According to PBEsol, intermetallic Mn$_2$Pt$_3$Au$_3$ in Pmmm has a total magnetic moment per atom of 1.1 μ_B/atom.
At the rev-vdW-DF2+SOC level, MoMn$_3$Te$_8$ (molybdenum manganese telluride) in R-3m shows a total magnetic moment per atom of 0.7 μ_B/atom.